- TaZrSi (Fmmm, orthorhombic): DFT-PBEsol (remark: doubtful: it relaxed to a cell whose proportions differ from the given one's by over 8%) density of states within about 0.2 eV of the Fermi level 0.536 states/eV per atom, shear modulus (Hill average) 118.7 GPa, Young's modulus (Hill average) 290.9 GPa, Drude plasma energy (mean over directions) 3.996 eV, resistivity times mean free path, ρλ (mean over directions) 14.13 10⁻¹⁶ Ω m², Poisson's ratio (Hill average) 0.225
- cubic perovskite BaMoO₃ (Pm3̄m, cubic), +0.5% uniaxial strain along [001]: OFR2 density of states within about 0.2 eV of the Fermi level 0.380 states/eV per atom, energy relative to the unstrained cell 0.109 meV/atom, uniaxial stress, positive in tension 0.861 GPa